When Cu3Ga3Ge4Hg2Te16 [P-4] (temperature: 600, bands: hse06, carriers: electrons, doping: 19) is calculated with AMSET without the carriers' screening of phonons (r2SCAN's bands fitted to HSE06's, with spin-orbit coupling), the AMSET-calculated electron mobility μe at 600 K is 27 cm²/(V s), the AMSET electron mobility along the second-best axis at 600 K is 32 cm²/(V s), the ratio of POP to total scattering rate for electrons in the pristine crystal at T = 600 K is 94 %, the intrinsic electron–polar-phonon scattering rate at 600 K is 76.5 per ps, the μe (n = 10¹⁹ cm⁻³, 600 K, AMSET) is 24 cm²/(V s) and the AMSET n-type conductivity at 600 K for n = 10¹⁹ cm⁻³ is 38 S/cm. When CuAu2TaTe4 [P31] is calculated with AMSET without the carriers' screening of phonons (r2SCAN's bands fitted to HSE06's, with spin-orbit coupling), the AMSET-calculated electron mobility μe at 600 K is 5 cm²/(V s), the peak n-type thermoelectric power factor S²σ at 600 K from AMSET is 5.6 μW/(cm K²), the AMSET-predicted Seebeck coefficient α at 600 K for 10¹⁹ cm⁻³ electron doping is -506 μV/K, the zT_max (n-type, 600 K, assumed κ_lat) is 0.30, the AMSET electron mobility along the second-best axis at 600 K is 4 cm²/(V s) and the intrinsic electron–polar-phonon scattering rate at 600 K is 64.9 per ps. We ran AMSET without the carriers' screening of phonons (r2SCAN's bands fitted to HSE06's, with spin-orbit coupling) on Au3Cu3Ta2Te8 [R3m] (temperature: 600, bands: hse06, carriers: electrons, doping: 19) and found that its AMSET-calculated electron mobility μe at 600 K is 15 cm²/(V s), its AMSET electron mobility along the second-best axis at 600 K is 14 cm²/(V s), its ratio of POP to total scattering rate for electrons in the pristine crystal at T = 600 K is 78 %, its intrinsic electron–polar-phonon scattering rate at 600 K is 49.1 per ps, its μe (n = 10¹⁹ cm⁻³, 600 K, AMSET) is 10 cm²/(V s) and its AMSET n-type conductivity at 600 K for n = 10¹⁹ cm⁻³ is 16 S/cm. When BaCu2Te4Ti [P3_121] (temperature: 600, bands: hse06, carriers: electrons, doping: 19) is calculated with AMSET without the carriers' screening of phonons (r2SCAN's bands fitted to HSE06's, with spin-orbit coupling), the AMSET-calculated electron mobility μe at 600 K is 5 cm²/(V s), the AMSET electron mobility along the second-best axis at 600 K is 7 cm²/(V s), the ratio of POP to total scattering rate for electrons in the pristine crystal at T = 600 K is 96 %, the intrinsic electron–polar-phonon scattering rate at 600 K is 170.3 per ps, the μe (n = 10¹⁹ cm⁻³, 600 K, AMSET) is 4 cm²/(V s) and the AMSET n-type conductivity at 600 K for n = 10¹⁹ cm⁻³ is 6 S/cm. We ran AMSET without the carriers' screening of phonons (r2SCAN's bands fitted to HSE06's, with spin-orbit coupling) on GaNaSb4 [Pnma] (temperature: 600, bands: hse06, carriers: electrons, doping: 19) and found that its AMSET-calculated electron mobility μe at 600 K is 71 cm²/(V s), its AMSET electron mobility along the second-best axis at 600 K is 89 cm²/(V s), its ratio of POP to total scattering rate for electrons in the pristine crystal at T = 600 K is 87 %, its intrinsic electron–polar-phonon scattering rate at 600 K is 53.8 per ps, its μe (n = 10¹⁹ cm⁻³, 600 K, AMSET) is 58 cm²/(V s) and its AMSET n-type conductivity at 600 K for n = 10¹⁹ cm⁻³ is 94 S/cm. We ran AMSET without the carriers' screening of phonons (r2SCAN's bands fitted to HSE06's, with spin-orbit coupling) on AsAu3S3 [P-3m1] and found that its AMSET-calculated electron mobility μe at 600 K is 120 cm²/(V s), its peak n-type thermoelectric power factor S²σ at 600 K from AMSET is 11.5 μW/(cm K²), its AMSET-predicted Seebeck coefficient α at 600 K for 10¹⁹ cm⁻³ electron doping is -294 μV/K, its zT_max (n-type, 600 K, assumed κ_lat) is 0.52, its AMSET electron mobility along the second-best axis at 600 K is 153 cm²/(V s) and its intrinsic electron–polar-phonon scattering rate at 600 K is 36.6 per ps. We ran AMSET without the carriers' screening of phonons (r2SCAN's bands fitted to HSE06's, with spin-orbit coupling) on CdZnSb2 [P21/c] (temperature: 600, bands: hse06, carriers: electrons, doping: 19) and found that its AMSET-calculated electron mobility μe at 600 K is 304 cm²/(V s), its AMSET electron mobility along the second-best axis at 600 K is 309 cm²/(V s), its ratio of POP to total scattering rate for electrons in the pristine crystal at T = 600 K is 92 %, its intrinsic electron–polar-phonon scattering rate at 600 K is 27.0 per ps, its μe (n = 10¹⁹ cm⁻³, 600 K, AMSET) is 259 cm²/(V s) and its AMSET n-type conductivity at 600 K for n = 10¹⁹ cm⁻³ is 415 S/cm. When AlNaTe3 [Pnma] (temperature: 600, bands: hse06, carriers: electrons, doping: 19) is calculated with AMSET without the carriers' screening of phonons (r2SCAN's bands fitted to HSE06's, with spin-orbit coupling), the AMSET-calculated electron mobility μe at 600 K is 15 cm²/(V s), the AMSET electron mobility along the second-best axis at 600 K is 7 cm²/(V s), the ratio of POP to total scattering rate for electrons in the pristine crystal at T = 600 K is 93 %, the intrinsic electron–polar-phonon scattering rate at 600 K is 165.1 per ps, the μe (n = 10¹⁹ cm⁻³, 600 K, AMSET) is 12 cm²/(V s) and the AMSET n-type conductivity at 600 K for n = 10¹⁹ cm⁻³ is 19 S/cm. We ran AMSET without the carriers' screening of phonons (r2SCAN's bands fitted to HSE06's, with spin-orbit coupling) on BaPdS2 [Cmcm] and found that its AMSET-calculated electron mobility μe at 600 K is 8 cm²/(V s), its peak n-type thermoelectric power factor S²σ at 600 K from AMSET is 7.6 μW/(cm K²), its AMSET-predicted Seebeck coefficient α at 600 K for 10¹⁹ cm⁻³ electron doping is -322 μV/K, its zT_max (n-type, 600 K, assumed κ_lat) is 0.24, its AMSET electron mobility along the second-best axis at 600 K is 6 cm²/(V s) and its intrinsic electron–polar-phonon scattering rate at 600 K is 366.2 per ps. We ran AMSET without the carriers' screening of phonons (r2SCAN's bands fitted to HSE06's, with spin-orbit coupling) on BiSe3Si [R-3] (temperature: 600, bands: hse06, carriers: electrons, doping: 19) and found that its AMSET-calculated electron mobility μe at 600 K is 46 cm²/(V s), its AMSET electron mobility along the second-best axis at 600 K is 63 cm²/(V s), its ratio of POP to total scattering rate for electrons in the pristine crystal at T = 600 K is 94 %, its intrinsic electron–polar-phonon scattering rate at 600 K is 126.2 per ps, its μe (n = 10¹⁹ cm⁻³, 600 K, AMSET) is 37 cm²/(V s) and its AMSET n-type conductivity at 600 K for n = 10¹⁹ cm⁻³ is 59 S/cm. When BeGeAs2 [I-42d] is calculated with AMSET without the carriers' screening of phonons (r2SCAN's bands fitted to HSE06's, with spin-orbit coupling), the AMSET-calculated electron mobility μe at 600 K is 231 cm²/(V s), the peak n-type thermoelectric power factor S²σ at 600 K from AMSET is 37.2 μW/(cm K²), the AMSET-predicted Seebeck coefficient α at 600 K for 10¹⁹ cm⁻³ electron doping is -339 μV/K, the zT_max (n-type, 600 K, assumed κ_lat) is 1.15, the AMSET electron mobility along the second-best axis at 600 K is 276 cm²/(V s) and the intrinsic electron–polar-phonon scattering rate at 600 K is 17.0 per ps. When CsNaSb2Sn2 [R3m] is calculated with AMSET without the carriers' screening of phonons (r2SCAN's bands fitted to HSE06's, with spin-orbit coupling), the AMSET-calculated electron mobility μe at 600 K is 92 cm²/(V s), the peak n-type thermoelectric power factor S²σ at 600 K from AMSET is 38.6 μW/(cm K²), the AMSET-predicted Seebeck coefficient α at 600 K for 10¹⁹ cm⁻³ electron doping is -374 μV/K, the zT_max (n-type, 600 K, assumed κ_lat) is 1.25, the AMSET electron mobility along the second-best axis at 600 K is 111 cm²/(V s) and the intrinsic electron–polar-phonon scattering rate at 600 K is 55.2 per ps. We ran AMSET without the carriers' screening of phonons (r2SCAN's bands fitted to HSE06's, with spin-orbit coupling) on ClCuPdSe2 [Pnma] (temperature: 600, bands: hse06, carriers: electrons, doping: 19) and found that its AMSET-calculated electron mobility μe at 600 K is 18 cm²/(V s), its AMSET electron mobility along the second-best axis at 600 K is 19 cm²/(V s), its ratio of POP to total scattering rate for electrons in the pristine crystal at T = 600 K is 68 %, its intrinsic electron–polar-phonon scattering rate at 600 K is 65.9 per ps, its μe (n = 10¹⁹ cm⁻³, 600 K, AMSET) is 14 cm²/(V s) and its AMSET n-type conductivity at 600 K for n = 10¹⁹ cm⁻³ is 23 S/cm. We ran AMSET without the carriers' screening of phonons (r2SCAN's bands fitted to HSE06's, with spin-orbit coupling) on As4CsIn [C2] (temperature: 600, bands: hse06, carriers: electrons, doping: 19) and found that its AMSET-calculated electron mobility μe at 600 K is 30 cm²/(V s), its AMSET electron mobility along the second-best axis at 600 K is 33 cm²/(V s), its ratio of POP to total scattering rate for electrons in the pristine crystal at T = 600 K is 94 %, its intrinsic electron–polar-phonon scattering rate at 600 K is 115.5 per ps, its μe (n = 10¹⁹ cm⁻³, 600 K, AMSET) is 25 cm²/(V s) and its AMSET n-type conductivity at 600 K for n = 10¹⁹ cm⁻³ is 40 S/cm. We ran AMSET without the carriers' screening of phonons (r2SCAN's bands fitted to HSE06's, with spin-orbit coupling) on GeSbS [Pnna] (temperature: 600, bands: hse06, carriers: electrons, doping: 19) and found that its AMSET-calculated electron mobility μe at 600 K is 16 cm²/(V s), its AMSET electron mobility along the second-best axis at 600 K is 18 cm²/(V s), its ratio of POP to total scattering rate for electrons in the pristine crystal at T = 600 K is 92 %, its intrinsic electron–polar-phonon scattering rate at 600 K is 134.2 per ps, its μe (n = 10¹⁹ cm⁻³, 600 K, AMSET) is 13 cm²/(V s) and its AMSET n-type conductivity at 600 K for n = 10¹⁹ cm⁻³ is 20 S/cm. When CsSbSn [P6_3mc] (temperature: 600, bands: hse06, carriers: electrons, doping: 19) is calculated with AMSET without the carriers' screening of phonons (r2SCAN's bands fitted to HSE06's, with spin-orbit coupling), the AMSET-calculated electron mobility μe at 600 K is 290 cm²/(V s), the AMSET electron mobility along the second-best axis at 600 K is 335 cm²/(V s), the ratio of POP to total scattering rate for electrons in the pristine crystal at T = 600 K is 92 %, the intrinsic electron–polar-phonon scattering rate at 600 K is 38.6 per ps, the μe (n = 10¹⁹ cm⁻³, 600 K, AMSET) is 186 cm²/(V s) and the AMSET n-type conductivity at 600 K for n = 10¹⁹ cm⁻³ is 299 S/cm.